Q: What does HSE06 give for substitutional In paired with interstitial Si in diamond cubic Si (Fd-3m) (ground-state structure at each charge state q) (remark: a charge isn't stable at this strain)?
A: The thermodynamic transition level +1/0 above the valence band edge for -2% biaxial strain on (001), in the most stable defect orientation is 0.947 eV, the thermodynamic transition level +1/0 above the valence band edge for +2% biaxial strain on (001), in the most stable defect orientation is 0.906 eV and the CTL (+1/0) from the valence band edge at +1% strain, [110] uniaxial loading, most favourable orientation is 1.068 eV.

Task: estimate the HSE06 result for F substituting for O paired with N substituting for O in bixbyite In$_{2}$O$_{3}$ (Ia-3) (ground-state structure at each charge state q) (remark: the pair may not be bound; the supercell may bias an open shell's anisotropy; its two charges lie on unlike sites or axes; a charge isn't stable at this strain; not checked against measurements).
Answer: thermodynamic transition level +2/+1 above the valence band edge for -2% biaxial strain on (001), in the most stable defect orientation 1.469 eV, thermodynamic transition level +2/+1 above the valence band edge for +2% biaxial strain on (001), in the most stable defect orientation 1.387 eV and CTL (+2/+1) from the valence band edge at -1% strain, [110] uniaxial loading, most favourable orientation 1.360 eV

Task: estimate the HSE06 result for a vacant Si site paired with the H interstitial in zinc-blende SiGe (F-43m) (chemically ordered alloy, most stable configuration at every charge state) (remark: it may have changed its form; a charge isn't stable at this strain; not checked against measurements).
Answer: thermodynamic transition level +1/0 above the valence band edge for -2% biaxial strain on (001), in the most stable defect orientation -0.030 eV

Q: What does HSE06 give for C on As's site next to a vacancy of As in zinc-blende AlAs (F-43m) (in its lowest form at each charge) (remark: it may have changed its form; not checked against measurements)?
A: The thermodynamic transition level +2/0 above the valence band edge for -2% biaxial strain on (001), in the most stable defect orientation is 0.381 eV and the CTL (+2/0) from the valence band edge at -1% strain, [110] uniaxial loading, most favourable orientation is 0.499 eV.

Task: estimate the HSE06 result for O substituting for N paired with a vacant B site in BN (F-43m) (ground-state structure at each charge state q) (remark: it may have changed its form; not checked against measurements).
Answer: thermodynamic transition level -1/-2 above the valence band edge for -2% biaxial strain on (001), in the most stable defect orientation 2.908 eV

Q: What does HSE06 give for interstitial P in zinc-blende InP (ground-state structure at each charge state q) (remark: a charge isn't stable at this strain)?
A: The thermodynamic transition level +1/0 above the valence band edge for -2% biaxial strain on (001), in the most stable defect orientation is 1.169 eV.

Q: What does HSE06 give for Mg substituting for Ga paired with the H interstitial in zinc-blende GaP (ground-state structure at each charge state q) (remark: the pair may not be bound; it may have changed its form; not checked against measurements)?
A: The thermodynamic transition level 0/-2 above the valence band edge for -2% biaxial strain on (001), in the most stable defect orientation is 1.704 eV, the thermodynamic transition level 0/-2 above the valence band edge for +2% biaxial strain on (001), in the most stable defect orientation is 1.706 eV and the CTL (0/-2) from the valence band edge at -1% strain, [110] uniaxial loading, most favourable orientation is 1.732 eV.

Q: What does HSE06 give for a vacant B site paired with the H interstitial in cubic BAs (ground-state structure at each charge state q) (remark: it may have changed its form; not checked against measurements)?
A: The thermodynamic transition level -1/-2 above the valence band edge for -2% biaxial strain on (001), in the most stable defect orientation is 1.114 eV, the thermodynamic transition level -1/-2 above the valence band edge for +2% biaxial strain on (001), in the most stable defect orientation is 0.974 eV and the CTL (-1/-2) from the valence band edge at -1% strain, [110] uniaxial loading, most favourable orientation is 1.075 eV.

Task: estimate the HSE06 result for O substituting for As paired with the H interstitial in zinc-blende GaAs (ground-state structure at each charge state q) (remark: it may have changed its form).
Answer: thermodynamic transition level +2/0 above the valence band edge for -2% biaxial strain on (001), in the most stable defect orientation 0.250 eV